Calculated properties

Compound	Space group	Case	Theory	Remark	Result
PF3 adlayer on the Al/Co-terminated CoAl(110) surface	-	surface cell area 0.91 nm²	rev-vdW-DF2	a forced packing, past saturation	work function Φ at 6.6 nm⁻² 5.49 eV; mean net charge per adsorbate from Bader analysis, coverage 6.6 per nm² -0.20 e
an adlayer of NO on Mo(111)	-	1.2 nm² cell	rev-vdW-DF2	the surface itself rearranges; at best metastable in rev-vdW-DF2; a forced packing, past saturation	work function Φ at 17.5 nm⁻² 6.06 eV; mean net charge per adsorbate from Bader analysis, coverage 17.5 per nm² -0.72 e
initially bare TiN(111), ending in Ti, after replacing 1.1 N per nm² by 3 Cl each	-	0.93 nm² surface cell	RPBE//r2SCAN+rVV10	its electronic state is in doubt	φ 4.12 eV; Δφ vs. the unmodified surface -0.23 eV
single calcium atom on free-standing graphene with a V2(555-777) defect	-	adatom at its adsorption site, supercell with 70 sheet atoms	r2SCAN+rVV10	-	work function on the side with the atom 2.90 eV
AlRu	Pm-3m	free-standing (100) nanofilm (thickness 0.75 nm), 5 atomic layers, Al-terminated on both sides, ordered Cl adlayer of 5.6 atoms/nm² on the top surface	RPBE on rescaled r2SCAN geometries	this method missed its lab check on elements' work functions	electron work function W, mean of the top and bottom sides 4.54 eV
bare Pt(111) following bromine adsorption, 3.7 × 10¹⁴ cm⁻² Br added	-	0.80 nm² surface cell	rev-vdW-DF2//r2SCAN+rVV10	r2SCAN+rVV10 missed its lab check on level shifts; r2SCAN+rVV10's magnetism here may be an artefact	φ 5.10 eV; Δφ vs. the unmodified surface -0.83 eV
RhSi	P213	freestanding nanowire (growth direction [100], diameter 0.46 nm), Rh3Si3 per period, 6 atoms in total	RPBE on rescaled r2SCAN geometries	this method missed its lab check on elements' work functions; partly reconstructed from the ideal cut	electron work function 4.36 eV
Al3Sc(111) with a mixed Al/Sc surface termination, covered by an acac adlayer	-	2.03 nm² cell, acac: acetylacetonate	rev-vdW-DF2	the surface itself rearranges	work function Φ at 3.4 nm⁻² 2.73 eV; mean net charge per adsorbate from Bader analysis, coverage 3.4 per nm² -1.66 e
C6H6 adsorbed on Ru(10-11)	-	surface cell area 0.93 nm²	rev-vdW-DF2	-	work function Φ at 1.1 nm⁻² 4.23 eV; mean net charge per adsorbate from Bader analysis, coverage 1.1 per nm² -0.53 e; work function Φ at 2.2 nm⁻² 3.78 eV; mean net charge per adsorbate from Bader analysis, coverage 2.2 per nm² -0.55 e; work function Φ at 3.2 nm⁻² 3.55 eV; mean net charge per adsorbate from Bader analysis, coverage 3.2 per nm² -0.57 e
IrSi	Pnma	free-standing (100) nanofilm (thickness 1.11 nm), 12 atomic layers thick, Si surface and Ir subsurface layers on each side, 1.00 Å apart before relaxation	PBEsol on rescaled r2SCAN geometries	this method missed its lab check on elements' work functions	electron work function 5.00 eV
Nb	Im-3m	free-standing 1.52 nm diameter [100] nanowire, 33 atoms per repeat	RPBE on rescaled r2SCAN geometries	this method missed its lab check on elements' work functions	electron work function 3.72 eV
adlayer of TaCp on Al-terminated Al3Ta(110)	-	surface cell area 1.86 nm²	rev-vdW-DF2	lies above a mixture of thinner and denser layers in rev-vdW-DF2; the program warned about an electronic state	work function Φ at 3.2 nm⁻² 3.63 eV; mean net charge per adsorbate from Bader analysis, coverage 3.2 per nm² -0.30 e
adlayer of IrCp on Ir(211)	-	surface cell area 1.82 nm²	rev-vdW-DF2	-	work function Φ at 0.5 nm⁻² 4.81 eV; mean net charge per adsorbate from Bader analysis, coverage 0.5 per nm² 0.33 e; work function Φ at 1.1 nm⁻² 4.33 eV; mean net charge per adsorbate from Bader analysis, coverage 1.1 per nm² 0.27 e; work function Φ at 1.6 nm⁻² 3.99 eV; mean net charge per adsorbate from Bader analysis, coverage 1.6 per nm² 0.21 e
MoSi2	I4/mmm	free-standing (110) nanofilm (thickness 1.13 nm), 5 atomic planes, ordered array of 5.6 F adatoms per nm² on the upper surface	RPBE on rescaled r2SCAN geometries	this method missed its lab check on elements' work functions	electron work function W, mean of the top and bottom sides 4.71 eV
bare Cu(100) following bromine adsorption, 15.8 × 10¹⁴ cm⁻² Br added	-	1.01 nm² surface cell	r2SCAN+rVV10	a rebuilt layer, which a real surface needn't reach; this method missed its lab check on level shifts	φ 5.56 eV; Δφ vs. the unmodified surface 0.96 eV
adlayer of iPr-amd on Ni(111)	-	1.32 nm² cell, iPr-amd: N,N'-diisopropylacetamidinate	rev-vdW-DF2	-	work function Φ at 0.8 nm⁻² 4.08 eV; mean net charge per adsorbate from Bader analysis, coverage 0.8 per nm² -0.36 e; work function Φ at 1.5 nm⁻² 3.69 eV; mean net charge per adsorbate from Bader analysis, coverage 1.5 per nm² -0.42 e; work function Φ at 2.3 nm⁻² 3.36 eV; mean net charge per adsorbate from Bader analysis, coverage 2.3 per nm² -0.52 e